When K2CaH3F in Immm is calculated with DFT (PBEsol) (remark: without LO-TO splitting), the top zone-centre optical mode is 1276 cm^-1.
We ran PET-MAD-S 1.6 (machine-learned potential) on orthorhombic BaCuInSn2 in Imm2 (remark: without LO-TO splitting) and found that its top zone-centre optical mode is 175 cm^-1.
We ran CHGNet 0.3.0 (machine-learned potential) on tetragonal Ti2CuPd5 in I4/mmm (-3.6% (001) biaxial strain) (remark: without LO-TO splitting) and found that its top zone-centre optical mode is 223 cm^-1.
We ran DFT (r2SCAN) on Ga3BN2P2 in P3m1 (on the lattice of Al3BN2P2) (remark: without LO-TO splitting) and found that its top zone-centre optical mode is 891 cm^-1.
When rhombohedral ordered In0.6Ga0.4N in R3m is calculated with DFT (r2SCAN) (remark: without LO-TO splitting), the top zone-centre optical mode is 694 cm^-1.